GGA-PBEsol gives rhombohedral TaZr3C2N2 in R-3m (+1.5% (0001) biaxial strain) a volume of 12 Å³ per atom.

MS0 gives AlB4P4Sb in I-4 a hole mass (harmonic mean over directions) of 0.455 m_e.

GGA-PBEsol predicts that orthorhombic TiSrSi2O7 in Cmcm ([001] axis strained by +1.5%, remaining dimensions unchanged) has a static dielectric constant of 11.

r2SCAN+D3(BJ) predicts that trigonal Pt2TiSe4Te2 in P-3m1 ([11-20] axis strained by +2%, remaining dimensions unchanged) has a density of states within about 0.2 eV of the Fermi level of 0.300 states/eV per atom, a spin polarisation near the Fermi level of 65.73 %, a largest spin moment on one atom of 0.275 μB, an energy relative to the unstrained cell of 3.871 meV/atom and a uniaxial stress, positive in tension of 2.666 GPa.

AM05 predicts that orthorhombic Ga3NAs2 in Imm2 has a density of states within about 0.4 eV of the Fermi level of 0.043 states/eV per atom.

HSE06 predicts that trigonal Cd2ZnSTe2 in P3m1 has a calculated smallest direct gap of 0.803 eV.

HSE06 predicts that rhombohedral PtCoH6 in R-3 has a transverse speed of sound in a polycrystal of 2.112 km/s and an elastic Debye temperature of 359.9 K.

r²SCAN gives trigonal AlB2P3 in P3m1 ([0001] axis strained by +1.5%, remaining dimensions unchanged) an energy relative to the unstrained cell of 3.202 meV/atom and a uniaxial stress, positive in tension of 4.839 GPa.